Simulation summary

crystal	case	method	remark	largest void radius r_void to the nearest atomic center at ε = 21% [Å]	maximum transverse slip between neighbouring atoms at 21% strain [Å]
Ge substituting for Cu at the Σ5 (210)[001] symmetric tilt grain boundary in fcc Cu	one Ge atom per 0.14 nm² of boundary, pulled along its normal at 0 K with the lateral lattice held, 30-site bicrystal 3.6 Å across at its narrowest with boundaries 12 Å apart, strain counted from the clean bicrystal's length	DFT-r2SCAN	not fully relaxed	2.9	2.3